Co6AlGa [P4/mmm], 1 + 1 superlattice
functional: DFT-r2SCAN
average DOS within approximately ±0.4 eV of the Fermi level: 0.652 states/eV per atom
DOS spin polarization near E<sub>F</sub>: -50.64 %
maximum atom-resolved spin moment: 1.765 Bohr magnetons

ZrMnGeC [#187]
functional: DFT-r2SCAN
average DOS within approximately ±0.4 eV of the Fermi level: 0.427 states/eV per atom
DOS spin polarization near E<sub>F</sub>: -15.53 %
maximum atom-resolved spin moment: 3.149 Bohr magnetons

Li<sub>4</sub>CaPbP<sub>2</sub>H<sub>2</sub> [#12], 2/2 superlattice
functional: r2SCAN-L
average DOS within approximately ±0.4 eV of the Fermi level: 0.093 states/eV per atom

BaSrMgZnSi2 [Pm], 2 + 2 superlattice
functional: DFT-PBEsol
remark: doubtful: the k-mesh, or the interpolation on it, may be too coarse
average DOS within approximately ±0.4 eV of the Fermi level: 0.218 states/eV per atom

ScAg4Sn [F-43m]
functional: rMS-RPBEl
average DOS within approximately ±0.4 eV of the Fermi level: 0.636 states/eV per atom

Ti<sub>2</sub>SeS [#187], 4/4 superlattice
functional: GFN1-xTB (tight binding)
average DOS within approximately ±0.4 eV of the Fermi level: 3.150 states/eV per atom

CuAl<sub>4</sub> [#12]
functional: OFR2
average DOS within approximately ±0.4 eV of the Fermi level: 0.354 states/eV per atom

Mg4CoCu3 [P4/mmm]
functional: DFT (LDA)
average DOS within approximately ±0.4 eV of the Fermi level: 0.485 states/eV per atom
DOS spin polarization near E<sub>F</sub>: -15.44 %
maximum atom-resolved spin moment: 0.660 Bohr magnetons
magnetocrystalline anisotropy K per atom (K > 0 for an easy axis): -0.001 meV atom⁻¹
uniaxial magnetocrystalline anisotropy constant K<sub>u</sub> (positive for easy axis): -0.007 MJ/m³
orbital magnetic moment of the most magnetic element: 0.067 Bohr magnetons

Ti<sub>2</sub>Cu<sub>3</sub>Ag<sub>3</sub> [#11], 2/2 superlattice
functional: DFT-PBEsol
average DOS within approximately ±0.4 eV of the Fermi level: 0.664 states/eV per atom

FeCoNi2 [P4/mmm]
functional: MS1
average DOS within approximately ±0.4 eV of the Fermi level: 0.448 states/eV per atom
DOS spin polarization near E<sub>F</sub>: -34.85 %
maximum atom-resolved spin moment: 2.930 Bohr magnetons

Hf<sub>2</sub>ZnN [#166]
functional: SCAN
average DOS within approximately ±0.4 eV of the Fermi level: 0.370 states/eV per atom

NbAl [#123]
functional: BEEF-vdW
average DOS within approximately ±0.4 eV of the Fermi level: 0.563 states/eV per atom
elastic tensor component C<sub>11</sub>: 302.9 GPa
elastic tensor component C<sub>12</sub>: 38.00 GPa
elastic tensor component C<sub>13</sub>: 106.3 GPa
elastic tensor component C<sub>33</sub>: 207.8 GPa
elastic tensor component C<sub>44</sub>: 107.1 GPa

Ti<sub>2</sub>SnP [#194]
functional: DFT (LDA)
average DOS within approximately ±0.4 eV of the Fermi level: 0.737 states/eV per atom

Sc3Ru2Co [P4/mmm]
functional: AM05
average DOS within approximately ±0.4 eV of the Fermi level: 0.840 states/eV per atom

ZrMnGaC [#187]
functional: DFT-PBEsol
average DOS within approximately ±0.4 eV of the Fermi level: 0.607 states/eV per atom
DOS spin polarization near E<sub>F</sub>: -22.93 %
maximum atom-resolved spin moment: 1.362 Bohr magnetons

MgCoPtIn [#123], 2/2 superlattice
functional: DFT-PBEsol
average DOS within approximately ±0.4 eV of the Fermi level: 0.753 states/eV per atom

Ti<sub>2</sub>CdAu [#11], 2/2 superlattice
functional: DFT-PBEsol
remark: doubtful: the average over energy may be far from the value at the Fermi level itself, and can even change the other way
average DOS within approximately ±0.4 eV of the Fermi level: 0.814 states/eV per atom

AgCu [#65]
functional: EV93
average DOS within approximately ±0.4 eV of the Fermi level: 0.283 states/eV per atom

Pt<sub>2</sub>B [#58]
functional: LDA+SOC
average DOS within approximately ±0.4 eV of the Fermi level: 0.334 states/eV per atom

CrHfTaC<sub>3</sub> [#44]
functional: optPBE-vdW
average DOS within approximately ±0.4 eV of the Fermi level: 0.436 states/eV per atom
DOS spin polarization near E<sub>F</sub>: 38.33 %
maximum atom-resolved spin moment: 1.976 Bohr magnetons

PtAg5 [P4/mmm]
functional: vdW-DF3-opt1
average DOS within approximately ±0.4 eV of the Fermi level: 0.363 states/eV per atom

VMoWSi3C6 [P3m1], 2 + 2 superlattice
functional: DFT (LDA)
average DOS within approximately ±0.4 eV of the Fermi level: 0.442 states/eV per atom

ScTi<sub>3</sub>P<sub>2</sub> [#107]
functional: DFT-HSE06
average DOS within approximately ±0.4 eV of the Fermi level: 0.554 states/eV per atom

La<sub>2</sub>AuZnSi<sub>2</sub> [#187]
functional: DFT-r2SCAN
average DOS within approximately ±0.4 eV of the Fermi level: 0.619 states/eV per atom

Hf2V4AsP [Amm2], 1 + 1 superlattice
functional: DFT-PBEsol
average DOS within approximately ±0.4 eV of the Fermi level: 0.605 states/eV per atom

Hf<sub>2</sub>WAl<sub>2</sub>Ga [#12]
functional: DFT-PBEsol
average DOS within approximately ±0.4 eV of the Fermi level: 0.602 states/eV per atom

TaCu<sub>2</sub>Pd [#59]
functional: MS-PBEl
average DOS within approximately ±0.4 eV of the Fermi level: 0.469 states/eV per atom

V<sub>3</sub>Ru [#63]
functional: optB88-vdW
average DOS within approximately ±0.4 eV of the Fermi level: 0.724 states/eV per atom

HfNi<sub>4</sub>Ag [#216]
functional: DFT-HSE06
average DOS within approximately ±0.4 eV of the Fermi level: 0.431 states/eV per atom

Ti2Ta2GeSi [P4mm]
functional: vdW-DF3-opt2
average DOS within approximately ±0.4 eV of the Fermi level: 0.619 states/eV per atom

cubic titanium trialuminide
functional: rev-vdW-DF2
average DOS within approximately ±0.4 eV of the Fermi level: 0.568 states/eV per atom

MnSeS [#164], 4/4 superlattice
functional: rev-vdW-DF2
average DOS within approximately ±0.4 eV of the Fermi level: 0.523 states/eV per atom
DOS spin polarization near E<sub>F</sub>: -30.97 %
maximum atom-resolved spin moment: 2.770 Bohr magnetons